Computed values

LuCuO2 (space group R-3m, No. 166), [1-100] axis strained uniaxially by -1.6% by DFT (PBEsol) -> energy relative to the unstrained cell 2.043 meV/atom, uniaxial stress, positive in tension -2.483 GPa
Ti4CrN5 (space group I4/mmm, No. 139) by DFT (PBEsol) -> net magnetic moment 0.22 μB per atom
TiPdNi4 (space group F-43m, No. 216), [001] axis strained uniaxially by +1.2% by DFT (r2SCAN) -> density of states within about 0.2 eV of the Fermi level 0.964 states/eV per atom, energy relative to the unstrained cell 1.203 meV/atom, uniaxial stress, positive in tension 2.839 GPa
SrMnCl4 (space group P2/m), on the lattice of CaMnCl4 by r2SCAN+rVV10 -> theoretical band gap 3.06 eV
MgGa2SSe3 (space group P1, No. 1), [001] axis strained uniaxially by +1% by hybrid DFT (HSE06) (remark: doubtful: two programs disagree under PBEsol) -> shortest distance from Ga to its first shell of neighbours 2.299 Å
PtCu6Al7 (space group P2/m, No. 10) by DFT (PBEsol) -> theoretical band gap 0.00 eV
CsCrSb2S7 (space group C2) by hybrid DFT (HSE06) -> mean distance from the Sb site to its 4 nearest neighbours 2.344 Å
ordered Zn0.5Cd0.5Se2 (space group P21/c, No. 14) by DFT (PBEsol) -> formation energy -0.32 eV per atom
MnP-type MoAs (space group Pnma) by DFT (r2SCAN) -> longest distance from As to its first shell of neighbours 2.977 Å
FeRh3Al2 (space group P4/mmm, No. 123), -2.4% (001) biaxial strain by DFT-LDA -> volume 12.6 Å³ per atom
RuMnIr6 (space group P4/mmm, No. 123) by DFT (r2SCAN) -> net magnetic moment 0.00 μB per atom
Ba2CdPb7 (space group P-4m2, No. 115), same cell size and shape as Ba2CdIn7 by DFT (PBEsol) -> density of states within about 0.2 eV of the Fermi level 0.405 states/eV per atom